Within DFT-PBEsol, the band of the skeletal bend at CH bonded to two C and Hf (mixed with the bend of CH bonded to two C and Hf; skeletal bend at Hf bonded to five C and three O; the higher in wavenumber of 2 such; 2 modes per cell) at the reacting site after the step O-Hf(C5H5)(NMe2)(OH)* + H2O → O-Hf(C5H5)(OH)2* + HNMe2 (earlier: HfCp(NMe2)3 binds at O-H and loses NMe2 as HNMe2, then H2O replaces the grafted group's NMe2 with OH, releasing HNMe2) on α-cristobalite SiO2(101) surface with 4.9 single silanol groups per nm² (computational cell 1.6 nm² in area) (remark: not checked against measurements; the product may have lower forms; rough, from few k-points) is found to have an in-plane IR intensity per cell (x + y) of 0.5 km/mol. Within rev-vdW-DF2, the band of the symmetric Si-N stretch of NH bonded to two Si (mixed with the antisymmetric Si-O stretch of O bonded to C and Si; the lower in wavenumber of 2 such; one mode per cell) at the reacting site after the step N-H* + Si(nPr)(OMe)3 → N-Si(nPr)(OMe)2* + MeOH on β-Si3N4(0001) covered with NH2 (6.0 nm⁻²) and NH (6.0 nm⁻²) (computational cell 1.5 nm² in area) (remark: not checked against measurements; the product may have lower forms) is found to have an IR intensity per cell with the field normal to the surface of 9.2 km/mol. The band of the bend of SiH bonded to Ge and two Si (4 modes per cell) at the reacting site after the step Si2H6(g) → Si2H5* + H* (at two bonded surface atoms (bare Si and bare Ge)) on otherwise H-covered Si(110) (1.3 nm² cell) was studied in rev-vdW-DF2 (remark: not checked against measurements; the product may have lower forms), where its IR intensity per cell with the field normal to the surface equals 3.5 km/mol. The band of the Si-H stretch of SiH2 bonded to N and O (the lower in wavenumber of 2 such; one mode per cell) at the reacting site before the step O-SiH2(NHtBu)* + H2O → O-SiH2(OH)* + tBuNH2 (earlier: SiH2(NHtBu)2 binds at O-H and loses NHtBu as tBuNH2) on amorphous InGaZnO4 surface model (OH coverage = 6.9 nm⁻²) (computational cell 1.2 nm² in area) was studied in rev-vdW-DF2 (remark: not checked against measurements; one small patch, and a learned potential made the glass), where its IR intensity per cell with the field normal to the surface equals 26 km/mol. Within rev-vdW-DF2, the band of the antisymmetric C-H stretch of CH3 bonded to Si (6 modes per cell) at the reacting site after the step N-H* + SiMe3(NMe2) → N-SiMe3* + HNMe2 on monoclinic HfO2(001) after amination, bearing bridging NH2 at 3.8 nm⁻² and bridging OH at 3.8 nm⁻² (computational cell 1.1 nm² in area) (remark: not checked against measurements; the product may have lower forms) is found to have an IR intensity per cell with the field normal to the surface of 30 km/mol. Within r²SCAN+rVV10, the band of the rock of CH3 bonded to N (mixed with the antisymmetric N-C stretch of CH3 bonded to N; the 2nd highest in wavenumber of 3 such; 4 modes per cell) at the reacting site after the step Si-H* + Hf(NMe2)4 → Si-Hf(NMe2)3* + HNMe2 on 4H-SiC(0001), with one H on each top Si atom (1.0 nm² cell) (remark: not checked against measurements; the product may have lower forms) is found to have an IR intensity per cell with the field normal to the surface of 8.8 km/mol. Within r²SCAN+rVV10, the band of the antisymmetric Ga-N stretch of N bonded to three Ga and Mo (the highest in wavenumber of 3 such; one mode per cell) at the reacting site after the step MoO2Cl2 → MoO2Cl* + Cl* on clean GaN(10-10) slab (computational cell 1.0 nm² in area) (remark: not checked against measurements; the product may have lower forms) is found to have an IR intensity per cell with the field normal to the surface of 0.4 km/mol. Within DFT-PBEsol, the band of the C-H stretch of CH3 bonded to N (the higher in wavenumber of 2 such; 2 modes per cell) at the reacting site after the step SiMe3* → SiMe2* + Me* (earlier: SiMe3(NMe2) dissociates at its bond to NMe2) on clean Ir(111) (computational cell 1.0 nm² in area) (remark: not checked against measurements; the product may have lower forms) is found to have an IR intensity per cell with the field normal to the surface of 18 km/mol. Within rev-vdW-DF2, the band of the in-plane vibration of H bonded to three Ru (the higher in wavenumber of 2 such; one mode per cell) at the reacting site after the step MeOH → OMe* + H* (MeOH dissociates at a bond to H) on Ru(0001) with a (2×2) O adlayer at quarter-monolayer coverage in hcp hollows (computational cell 1.0 nm² in area) (remark: not checked against measurements; the product may have lower forms) is found to have an IR intensity per cell with the field normal to the surface of 0.7 km/mol. The band of the skeletal bend at B bonded to two F and two Rh (mixed with the symmetric B-F stretch of F bonded to B; the higher in wavenumber of 2 such; one mode per cell) at the reacting site before the step F* + BF2* → BF3 (earlier: BF3 dissociates at its bond to F) on clean Rh(111) (computational cell 1.0 nm² in area) was studied in DFT-PBEsol (remark: not checked against measurements), where its IR intensity per cell with the field normal to the surface equals 13 km/mol. The band of the O-H stretch of OH bonded to Ga (the lower in wavenumber of 2 such; one mode per cell) at the reacting site after the step O-H* + SiMe3(NMe2) → O-SiMe3* + HNMe2 on OH/H-terminated GaAs(110) (one OH on each surface Ga, one H on each surface As) (computational cell 1.4 nm² in area) was studied in DFT-PBEsol (remark: not checked against measurements; the product may have lower forms), where its IR intensity per cell with the field normal to the surface equals 4.5 km/mol. The band of the W-O stretch of O bonded to Hf and three W (the 3rd highest in wavenumber of 3 such; one mode per cell) at the reacting site after the step HfCl4 → HfCl3* + Cl* on W(110) covered by half a monolayer of O in 3-fold hollow sites with (2×1) periodicity (computational cell 1.1 nm² in area) was studied in r²SCAN+rVV10 (remark: not checked against measurements; the product may have lower forms), where its IR intensity per cell with the field normal to the surface equals 0.5 km/mol. Within r²SCAN+rVV10, the band of the symmetric N-C stretch of CH3 bonded to N (mixed with the rock of CH3 bonded to N; 3 modes per cell) at the reacting site after the step O-H* + Hf(NMe2)4 → O-Hf(NMe2)3* + HNMe2 on OH/H-terminated AlN(10-10) (one OH on each surface Al, one H on each surface N) (computational cell 0.9 nm² in area) (remark: not checked against measurements; noisy force constants; the product may have lower forms) is found to have an IR intensity per cell with the field normal to the surface of 25 km/mol. The band of the rock of SiH2 bonded to Ge and Si (mixed with the rock of SiH3 bonded to Si; one mode per cell) at the reacting site after the step Si2H6(g) → Si2H5* + H* (at neighbouring atoms of two dimers in one row (bare Ge and bare Ge)) on clean Ge(001)-2×1 (2.6 nm² cell) was studied in rev-vdW-DF2 (remark: not checked against measurements; the product may have lower forms), where its IR intensity per cell with the field normal to the surface equals 0.2 km/mol. Within DFT-PBEsol, the band of the rock of CH2 bonded to C and Ru (mixed with the twist of CH2 bonded to C and Ru; the 2nd highest in wavenumber of 3 such; one mode per cell) at the reacting site after the step Ru(dmbd)(CO)3 → Ru(dmbd)(CO)2* + CO (dmbd = 2,3-dimethylbutadiene) on hydroxylated α-Al2O3(0001), with 15.3 bridging OH per nm² (1.4 nm² cell) (remark: not checked against measurements; the product may have lower forms) is found to have an IR intensity per cell with the field normal to the surface of 0.7 km/mol. Within r²SCAN+rVV10, the band of the bend of OH bonded to three Ti (4 modes per cell) at the reacting site after the step O-H* + MoO2Cl2 → O-MoO2Cl* + HCl on TiN(111) with a full layer of O on the sites of the next N layer and H on one O in three (computational cell 0.9 nm² in area) (remark: not checked against measurements; an idealized termination; the product may have lower forms) is found to have an IR intensity per cell with the field normal to the surface of 16 km/mol.